PBEsol run on Cs2LuAgI6 in Fm-3m, +0.75% shear strain between [110] and [001] finished: mean nearest-neighbour distance = 3.186 Å, distance from lutetium to the closest atom in its first coordination shell = 2.940 Å, longest Lu–neighbour distance in the first coordination sphere = 2.940 Å
PBEsol run on VMoO5 in I4mm, on the lattice of NbMoO5 finished: mean nearest-neighbour distance = 1.878 Å, mean V-site bond distance (CN = 5) = 1.885 Å
PBEsol run on ordered In₀.₅Ga₀.₅As in P4̄m2, tetragonal, fixed InGaSb₂ cell finished: mean nearest-neighbour distance = 2.708 Å, mean As-site bond distance (CN = 4) = 2.738 Å
PBE run on TaNBr, sheet finished: mean nearest-neighbour distance = 2.292 Å, separation of the outermost nuclei along the surface normal = 2.772 Å, a = 3.302 Å, mean Ta-site bond distance (CN = 3) = 2.034 Å